Computed values

Task: estimate the r²SCAN on HSE06 geometries result for Hf replacing Al in sapphire (aluminium oxide) (charge 0, spin 1/2, about C3 symmetry, nucleus: Al with 6 O at 1.86 to 2.00 Å, 2.78 Å from the atom with the most spin).
Answer: ²⁷Al CQ 2.08 MHz and ∫(ρ↑ − ρ↓) dV over the atom's Voronoi cell 0.008 electrons

Q: What does HSE06 give for As replacing N in aluminum nitride (charge +1, spin 1/2, about C3v symmetry, nucleus: Al with 3 N at 1.85 to 1.88 Å and 1 As at 2.27 Å, 2.27 Å from the atom with the most spin, mean of 3 alike)?
A: The ²⁷Al CQ is 6.95 MHz, the EFG asymmetry parameter η is 0.58, the ∫(ρ↑ − ρ↓) dV over the atom's Voronoi cell is 0.013 electrons, the s contribution to the site's PAW-sphere spin magnetisation is -0.001 electrons, the site-projected net spin of p character (PAW sphere) is 0.001 electrons and the integrated d spin density inside the atomic PAW sphere is 0.003 electrons.